Simulation summary

Crystal	Space group	System	Functional	Remark	log10 of the Be tracer diffusion coefficient (or its upper bound) at 1200 K with 2% Be vacancies, from MD with a universal interatomic potential [cm²/s]
WBe2C2	P63/mmc	element: Be, temperature: 1200, vacancies: 2	PET-MAD, by classical dynamics	an upper limit	-7.16